Calculated properties

1. TaRu2Ag (space group Fm-3m): SevenNet-l3i5 (machine-learned potential) lowest zone-center optical phonon frequency (negative if imaginary) 68.94 cm⁻¹